DFT results

(001)-oriented Cs₂Ni₃Se₄ surface (Fmmm, no. 69), spin-unpolarized | DFT-PBE | ionization potential 2.61 eV
TlEr₃(C₂O₄)₂(HPO₃)₄·8H₂O (P1, no. 1) | DFT-r2SCAN (remark: 4f moments left out) | magnetic moment 0.00 μ_B/atom